Calculated properties

| formula | symmetry | system | theory | remark | result |
|---|---|---|---|---|---|
| Cu2PdAuSn2 | I4mm, no. 107 | 1 + 1 superlattice | r²SCAN | - | ΔH_f -0.15 eV per atom |
| Te2Se | - | two-dimensional structure, two layers, turned 180°, Te over Te | HSE06+D3 | doubtful | E_vac − E_CBM 5.29 eV |
| HfTiAg2 | P21/m | 2 + 2 superlattice | r²SCAN | - | mean bond length at the Ti site for 12-fold coordination 2.961 angstrom; mean bond length at the Hf site for 12-fold coordination 2.978 angstrom |
| La2Lu2Ge2O | I4/mmm, no. 139 | - | LDA | doubtful: it includes the strain energy of another functional's geometry | ΔH_f -1.54 eV per atom |